* bare Ru(0001), reaction [C5H8N]* + Hf(NMe2)4 → NMe2* + [C5H8N]Hf(NMe2)3* (Hf(NMe2)4 = tetrakis(dimethylamido)hafnium) at a full inhibitor layer of pentanenitrile (bound by BuCN → C5H8N* + ½ H2; 2.5 per nm²), 1.57 nm² cell: rev-vdW-DF2//r2SCAN+rVV10 (remark: not checked against measurements; a structure isn't fully relaxed; from a constrained structure, not a true saddle) ETS relative to the separated reactants 1.56 eV, activation barrier from the adsorbed state 2.24 eV
* pristine TiN(100), reaction Mo(CO)6 → Mo(CO)5* + CO* at a full inhibitor layer of acetic acid (bound by AcOH → C2H3O2* + ½ H2; 5.6 per nm²), 1.78 nm² cell: rev-vdW-DF2//r2SCAN+rVV10 (remark: not checked against measurements) ETS relative to the separated reactants 1.32 eV, activation barrier from the adsorbed state 1.69 eV, ETS(inhibited) − ETS(uninhibited), each at its best site 1.89 eV, adsorbed-product state energy with respect to the isolated reactants 1.07 eV
* amorphous SiO2 with 4.1 OH per nm², reaction [C6H5O]* + Ru(EtCp)2 → EtCp* + [C6H5O]Ru(EtCp) (Ru(EtCp)2 = bis(ethylcyclopentadienyl)ruthenium) at a full inhibitor layer of phenol (bound by phenol + OH* → C6H5O* + H2O; 4.1 per nm²), less one molecule per cell,, 1.45 nm² cell: ωB97M-V//r2SCAN+rVV10 (remark: not checked against measurements; from a constrained structure, not a true saddle; one patch of a glass that a learned potential made; the slab has a lower form) ETS relative to the separated reactants 3.62 eV, activation barrier from the adsorbed state 4.70 eV
* bare W(110), reaction Hf(NMe2)4 → C8H23HfN4* + H* (by C-H scission; Hf(NMe2)4 = tetrakis(dimethylamido)hafnium) at a full inhibitor layer of pinacolborane (bound by HBpin → BC6H12O2* + ½ H2; 2.7 per nm²), 1.48 nm² cell: r2SCAN+rVV10 (remark: not checked against measurements) ETS relative to the separated reactants 1.54 eV, activation barrier from the adsorbed state 2.31 eV, ETS(inhibited) − ETS(uninhibited), each at its best site 5.16 eV
* bare copper(111), reaction HfCl4 → HfCl3* + Cl* at a full inhibitor layer of FC6H4NH2 (bound by FC6H4NH2 → C6H5NF* + ½ H2; 5.4 per nm²), less one molecule per cell,, 1.48 nm² cell: rev-vdW-DF2//r2SCAN+rVV10 (remark: not checked against measurements; the inhibitors move aside, over an unknown barrier; the top may be a constrained point on the way into the layer) ETS relative to the separated reactants 0.73 eV, activation barrier from the adsorbed state 1.08 eV, ETS(inhibited) − ETS(uninhibited), each at its best site 1.37 eV
* amorphous HfO₂ with 6.7 OH/nm², reaction HfCl4 → HfCl3* + Cl* at a full inhibitor layer of butyl(dimethylamino)dimethylsilane (bound by SiMe2(nBu)(NMe2) + H* → SiC6H15* + C2H7N; 2.5 per nm²), less one molecule per cell,, 1.19 nm² cell: ωB97M-V//r2SCAN+rVV10 (remark: not checked against measurements; an unconfirmed saddle; one patch of a glass that a learned potential made) ETS relative to the separated reactants -0.39 eV, activation barrier from the adsorbed state 1.41 eV, ETS(inhibited) − ETS(uninhibited), each at its best site 2.16 eV
* a-Si₃N₄ slab terminated by NH₂ (4.3 nm⁻²) and NH (4.3 nm⁻²), reaction N-H* + Ni(dmap)2 → N-Ni(dmap)* + Hdmap (Ni(dmap)2 = bis(1-dimethylamino-2-propoxo)nickel), 2.33 nm² cell: HSE06-D3(BJ)//r2SCAN+rVV10 (remark: r2SCAN+rVV10 missed its lab check on barriers; a structure isn't fully relaxed; its edge-sharing tetrahedra may be unusually reactive; its electronic state is in doubt; one patch of a glass that a learned potential made; the slab has a lower form) ETS relative to the separated reactants -0.25 eV
* wz-CoO(0001) with 5.7 bridging OH nm⁻², as a model of the native oxide on cobalt, reaction MoCl5 → MoCl4* + Cl* at a full inhibitor layer of 3-hexyne (bound by hexyne + H* → C6H11*; 2.8 per nm²), less one molecule per cell,, 1.40 nm² cell: HSE06-D3(BJ)//r2SCAN+rVV10 (remark: not checked against measurements) ETS relative to the separated reactants -3.13 eV, activation barrier from the adsorbed state -0.62 eV, ETS(inhibited) − ETS(uninhibited), each at its best site 1.10 eV
* disordered RuO₂/Ru(0001) with 3.8 OH nm⁻², a stand-in for ruthenium's native oxide, reaction Ru(tmm)(CO)3 → Ru(tmm)(CO)2* + CO (Ru(tmm)(CO)3 = tricarbonyl(trimethylenemethane)ruthenium) at a full inhibitor layer of butylphosphonic acid (bound by BuPO3H2 + OH* → PC4H10O3* + H2O; 3.8 per nm²), 1.57 nm² cell: rev-vdW-DF2//r2SCAN+rVV10 (remark: not checked against measurements; from a constrained structure, not a true saddle; its electronic state is in doubt; one patch of a glass that a learned potential made) ETS relative to the separated reactants 3.88 eV, activation barrier from the adsorbed state 4.47 eV, ETS(inhibited) − ETS(uninhibited), each at its best site 3.30 eV
* H-covered Si₀.₅Ge₀.₅(100)-(2×1) in which both atoms of every dimer carry one H each, reaction Ge-H* + MoOCl4 → Ge-MoOCl3* + HCl, 1.22 nm² cell: HSE06-D3(BJ)//r2SCAN+rVV10 (remark: r2SCAN+rVV10 missed its lab check on barriers; its electronic state is in doubt; one random arrangement of the alloy) ETS relative to the separated reactants -0.07 eV